Computed values

BeY2Si2 (space group Cmcm) | DFT-r2SCAN (remark: the magnetic order is undecided) | magnetization M: 0.0 μ_B/atom
BiB4N4 (space group R-3m) | r2SCAN+rVV10 | magnetization M: 0.0 μ_B/atom
Ga2Ni3As (space group Pnma) | DFT-r2SCAN | magnetization M: 0.0 μ_B/atom
Be2PN3 (space group Cmc21) | DFT-HSE06 | magnetization M: 0.0 μ_B/atom
Be2ZnLi2O4 (space group Cm) | DFT-r2SCAN | magnetization M: 0.0 μ_B/atom
Nb2SeS2 (space group C2221) | optB88-vdW | magnetization M: 0.0 μ_B/atom
Cu5Ag4O10 (space group P-1) | DFT-r2SCAN | magnetization M: 0.0 μ_B/atom
frohbergite (iron ditelluride) | r2SCAN+rVV10 | magnetization M: 0.0 μ_B/atom
TcOsMnLiO6 (space group C2) | r2SCAN+U | magnetization M: 0.5 μ_B/atom
CaBaGe (space group P63/mmc) | DFT-r2SCAN | magnetization M: 0.0 μ_B/atom
CrFe3O6 (space group Cm) | r2SCAN+U | magnetization M: 0.2 μ_B/atom
Mo3Mn2C (space group P21) | DFT-r2SCAN | magnetization M: 0.5 μ_B/atom
SnPdFeGeS4 (space group P21/c) | r2SCAN+rVV10 | magnetization M: 0.0 μ_B/atom
KInSe2 (space group R-3m) | DFT-r2SCAN | magnetization M: 0.0 μ_B/atom
CuAg2SeO4 (space group Fmmm) | r2SCAN+rVV10 | magnetization M: 0.0 μ_B/atom
nickel monosilicide (NiSi) (space group C2/m) | DFT-r2SCAN | magnetization M: 0.0 μ_B/atom
CoFeSi (space group P-62m) | DFT-r2SCAN | magnetization M: 1.0 μ_B/atom
manganese(III) fluoride (MnF3) (space group Pm-3m) | r2SCAN+U | magnetization M: 1.0 μ_B/atom
Sn2Pd2S15 (space group P1) | r2SCAN+rVV10 | magnetization M: 0.0 μ_B/atom
Ga3Ti2Sc3Li2H8 (space group P4/mmm) | DFT-r2SCAN | magnetization M: 0.0 μ_B/atom
Sc3Y6C2N6 (space group P-31m) | r2SCAN+rVV10 (remark: the magnetic order is undecided) | magnetization M: 0.1 μ_B/atom
ScTa3N6 (space group R3) | DFT-r2SCAN | magnetization M: 0.0 μ_B/atom
TlNaBr4 (space group P212121) | r2SCAN+rVV10 | magnetization M: 0.0 μ_B/atom
Cu6Zn9Te2 (space group P-4m2) | r2SCAN+rVV10 | magnetization M: 0.0 μ_B/atom